Q: What does r2SCAN+rVV10 give for a freestanding (100) film of cubic-phase CeO₂ (fluorite, space group Fm-3m) with a thickness of 6 cation layers (1 × (O → NH) per face per cell, cell area 29 Å²) (remark: not checked against measurements)?
A: The CN_eff (cation layer 1 from the surface, two-face average) is 5.6, the CN_eff (cation layer 2 from the surface, two-face average) is 7.7 and the CN_eff (cation layer 3 from the surface, two-face average) is 7.9.

Task: estimate the LC-ωPBE-D3(BJ)/SMD//B3LYP-D4 result for the aqueous oxidation of the Si-Si bond of Si(OH)3-Si(SiH3)(GeH3)2 (a cluster model of SiGe) by HO2⁻ (3 further explicit waters, etchant at 1 mol/L, multistep oxidation) (remark: this method missed its lab check).
Answer: ΔG‡(25 °C, largest rise from reactants or any earlier minimum) 60.6 kJ/mol and common logarithm of the transition-state theory (TST) rate per bond per second in 1 molar etchant at 25 °C 2.2

Q: What does r2SCAN give for a free-standing [110] nanowire (d = 0.46 nm) of cubic triniobium aluminide (space group Pm3̄n, #223) (7 atoms/cell, cell formula Al₂Nb₅) (remark: not checked against measurements; magnetic here, unlike the bulk, perhaps spuriously)?
A: The energy per atom relative to the bulk crystal at 0 K (excess atoms referenced to Al metal) is 2.262 eV/atom and the nominal-area surface energy γ (0 K, excess atoms at the chemical potential of bulk Al metal) is 2.38 J m-2.

Task: estimate the optB88-vdW//rev-vdW-DF2 result for an adlayer of C₂H₅ on Al/Cu-terminated η2-CuAl(001) (axes b < c < a) (1.23 nm² of surface per periodic cell) (remark: not checked against measurements).
Answer: adsorbate formation energy averaged over the layer, 6.5 nm⁻², with chemical potentials set by CH₄(g) and H₂(g) 0.90 eV and adsorbate formation energy averaged over the layer, 8.1 nm⁻², with chemical potentials set by CH₄(g) and H₂(g) 1.15 eV

Task: estimate the B3LYP-D4/C-PCM result for the first transition state for Si–O bond cleavage in Si(OH)₂F-OSiH₃ (SiO₂ cluster model) by H₃PO₄ in water (no further explicit waters, etchant at 1 mol/L, associative path; at this point: Si-O forms).
Answer: Si(central)–O(leaving) bond length 1.622 Å, imag. freq. (abs. value) 122 cm^-1, forming Si–O bond distance 2.222 Å and ∠(forming bond, bond to LG) 83 degrees

Task: estimate the r2SCAN+rVV10 result for the reaction F* + H* → HF(g) (recombinative desorption) at facing atoms of two dimer rows (Si-F and Ge-H) on otherwise clean Si(001)-2×1 (2.36 nm² cell) (remark: not checked against measurements; a bare dimer is flat rather than buckled in some state; a state with two lone dangling bonds may have a lower, spin-polarized form).
Answer: ΔE_rxn (separated products) 2.52 eV

Task: estimate the ωB97M-V//ωB97X-D3(BJ) result for the gas-phase formation of Ta(CH₃)₂Cl₃ and CH₄ from Ta(CH₃)₃Cl₂ and HCl by protonolysis.
Answer: Eckart tunnelling correction κ for the highest-energy TS at 100 °C 1.2, Eckart tunnelling correction κ for the highest-energy TS at 200 °C 1.1, Eckart tunnelling correction κ for the highest-energy TS at 300 °C 1.1 and Eckart tunnelling correction κ for the highest-energy TS at 400 °C 1.1

Q: What does DD-PBE0 on HSE06 geometries give for Sb incorporated on the N sublattice (SbN) in wurtzite aluminium nitride (charge +1, spin 1/2, about C3v symmetry, nucleus: Al with 4 N at 1.85 to 1.95 Å and 1 Al at 2.61 Å, 4.73 Å from the atom with the most spin, mean of 3 alike) (remark: the isotropic part lacks core polarization)?
A: The isotropic component of the aluminum-27 hyperfine interaction is 8.15 MHz and the ²⁷Al anisotropic hyperfine constant b (A∥ = a + 2b) is 1.59 MHz.

Task: estimate the HSE06 result for interstitial O near the interface of amorphous Al2O3 on amorphous SiO2 (5.6 Å into the amorphous SiO2 from interface 1, bonded to 1 O + 1 Si at charge +1, bonded to 2 Si at charge -2, Fermi level at the VBM of amorphous Al2O3, against O2 molecules) (remark: one site in one model; not checked against measurements).
Answer: ΔH_f (q = -2) 7.24 eV

Task: estimate the harmonic transition-state theory on rev-vdW-DF2 result for HCOOH* → HCO* + OH* on the Rh(111) surface with 1.3 (Cp) nm⁻² preadsorbed (1.57 nm² of surface per periodic cell) (remark: this method missed its lab check on clean surfaces' barriers).
Answer: log₁₀ of the forward rate constant k_f (s⁻¹) at 200 °C 9.1, log₁₀ of the forward rate constant k_f (s⁻¹) at 300 °C 9.6, log₁₀ of the forward rate constant k_f (s⁻¹) at 400 °C 9.9 and log10 k_b (s⁻¹ per site, unit coverages) at 300 °C 8.4

Task: estimate the ωB97X-D3(BJ) result for the product complex of the gas-phase silylation HfF4 + SiHCl3 → Hf(SiCl3)F3 + HF (singlet).
Answer: ΔS(298 K, 1 bar) relative to separated reactants -139.6 J/(mol K) and sum of Hirshfeld charges on the atoms of the first reactant -0.06 e

Q: What does RPBE//rev-vdW-DF2 give for the elementary step CH₃C(C)NCCHN* → CH₃C(C)NC* + HCN* over the Al/Co termination of CoAl(110) after deposition of 14.3 Al atoms per nm² (0.91 nm² of surface per periodic cell) (remark: the barrier may be too high, as the path starts above the reactants' lowest state; the surface itself rearranges; the barrier may be too low, as DFT didn't follow the whole path)?
A: The reverse reaction barrier with respect to separately adsorbed products is 1.06 eV and the transition-state energy relative to that on the clean surface, both referenced to the gas phase is 0.67 eV.

Task: estimate the r2SCAN+rVV10 result for a shorted capacitor of polar (Pca21) ZrO2 (001) between Cr(110) electrodes (8 cation planes thick, bcc Cr strained to fit the film, abrupt single-domain model, polarization counted from cubic fluorite) (remark: not checked against measurements).
Answer: out-of-plane zero-field polarization of the structure at the film center, relative to cubic fluorite 51.5 μC/cm², D at the film center 51.0 μC/cm², mid-film strain along the film normal, referenced to bulk with identical in-plane lattice constants -0.1 % and mean out-of-plane polar cation–anion off-centring in the bulk material 0.29 Å

Task: estimate the r2SCAN result for diffusion of the pair of substitutional W and a vacancy on Ni sites along the Σ5 (310)[001] symmetric tilt grain boundary in CsCl-type NiAl (remark: not checked against measurements; a lower path may exist).
Answer: barrier height for diffusive migration along [001] 2.42 eV

Q: What does r2SCAN on HSE06 geometries give for vanadium (V, which isn't a vacancy) on Si's site next to a vacancy of Si in 4H-SiC (space group P63mc) (4H polytype, charge -1, spin 1, on the hexagonal site of Si and the quasi-cubic site of Si, about Cs symmetry, nucleus: Si with 4 C at 1.84 to 1.90 Å, 1.84 Å from the atom with the most spin, mean of 2 alike) (remark: the isotropic part lacks core polarization)?
A: The A_iso(²⁹Si) is 12.5 MHz and the ²⁹Si anisotropic hyperfine parameter b (with A∥ = a + 2b) is -0.40 MHz.

Task: estimate the HSE06 result for Al on Si's site next to Hf on Si's site in alpha-quartz SiO2 (space group P3221) (charge 0, spin 1/2, about C1 symmetry, nucleus: Al with 4 O at 1.68 to 1.79 Å, part of the defect, 1.79 Å from the atom with the most spin) (remark: HSE06, which gave the structure, may spread the hole too far; the isotropic part lacks core polarization).
Answer: isotropic component of the aluminum-27 hyperfine interaction -28.2 MHz and ²⁷Al anisotropic hyperfine constant b (A∥ = a + 2b) 0.66 MHz

Task: estimate the r2SCAN result for a near-interfacial V_O center in the SiO₂ (amorphous)/β-Ga₂O₃(2̄01) stack (2.9 Å into β-Ga₂O₃ from interface 1, site bonded to 4 Ga) (remark: one site in one model; the same calculation in HSE06 missed its lab check).
Answer: U_eff (q = 0) 1.67 eV

Q: What does r2SCAN give for (111) cleavage with H occupying interstitial sites on the fracture plane in cubic aluminium (space group Fm3̄m, #225) (Γ_H = 1.61 nm⁻² (1 per 9 primitive 2D cells), cell charge q = 0, cleavage between atomic planes spaced by 2.30 Å, pre-cleavage state with H in the host) (remark: estimated from the stress that remains)?
A: The dilation normal to the plane of the sheet is 0.06 Å.

Task: estimate the HSE06 on r2SCAN geometries result for a Ga atom (bonded to 4 O; 3.72 Å from the defect) at interstitial H (charge +1; as a hydroxyl; nearest metals Ga at 2.4 Å, Ga at 2.6 Å, Ga at 2.7 Å, In at 2.8 Å and In at 2.9 Å) in amorphous In-Ga mixed oxide with a molar In-to-Ga ratio of 1:5 (remark: such values missed their lab check; a learned potential made the glass).
Answer: ⁷¹Ga quadrupole coupling constant (C_Q) 33.7 MHz

Task: estimate the r2SCAN+rVV10 result for a free-standing (111) film of 6 cation layers cut from polar orthorhombic (Pca21) ZrO2 (polar axis c, with 1 × (OH⁻ added on the positive face and H⁺ added on the negative face), doped with 1 Ge for Zr per 46 Å² cell, dopants in the outermost cation layer at the polarization's negative face) (remark: not checked against measurements; includes a lasting rearrangement of the host).
Answer: solution energy E_sol of Ge from rutile-type GeO₂, with release of monoclinic ZrO₂ 0.631 eV per Ge

Task: estimate the HSE06 on r2SCAN geometries result for an O atom (bonded to 4 Zn; 3.06 Å from the defect) at interstitial H (charge -1; as H on metal; nearest metals Zn at 1.6 Å, Zn at 1.7 Å, Zn at 2.7 Å, In at 2.9 Å and Zn at 3.2 Å) in amorphous In-Zn mixed oxide with a molar In-to-Zn ratio of 1:3 (remark: such values missed their lab check; a learned potential made the glass; usually not the lowest form at this charge; includes a lasting rearrangement of the glass; the sign means little, as η is near 1).
Answer: electric quadrupole coupling constant C_Q of the O-17 nucleus 1.27 MHz

Q: What does ωB97M-V//ωB97X-D3(BJ) give for the gas-phase dissociation Pt(C2Me2)(CO)2⁺ → Pt(C2Me2)(CO)⁺ + CO (C2Me2: 2-butyne) (remark: not checked against measurements; far from the other functionals)?
A: The energy of dissociation at 0 K is 1.04 eV.

Task: estimate the PBE0-D3(BJ)/SMD//B3LYP-D4 with no outer waters result for the solution-phase equilibrium C₆H₈N₃O₂⁻ + [Cu(H₂O)₆]²⁺ ⇌ [Cu(C₆H₈N₃O₂)(H₂O)₄]⁺ + 2 H₂O (solvent: water) (ligand, in any protonation state: L-histidinate) (remark: the same calculation in ωB97M-V/SMD missed its lab check; the method's mean absolute error on like measurements is 10.0 log units).
Answer: log10 of the complex formation constant at 25 °C 22.9

Q: What does RPBE//r2SCAN+rVV10 give for hydroxylated monoclinic ZrO2(001), with 7.5 bridging OH per nm², after replacing 1.9 OH per nm² by F (1.07 nm² cell)?
A: The surface-modification-induced change in vacuum level relative to the electrostatic potential at the slab center is 0.29 eV.